DFT results

With rev-vdW-DF2, we obtain for H abstraction from CH3CH2OH* forming CH3CHOH* and H* on Ir(111) functionalized with 3.1 acac per nm² (1.61 nm² cell, acac: acetylacetonate) (remark: this method missed its lab check on clean surfaces' barriers; the layer has a lower arrangement that the search missed; the search may have missed a lower arrangement of the layer; the clean surface's cell may differ in width) a ΔETS relative to the clean surface (gas-phase reference for both) of 0.55 eV.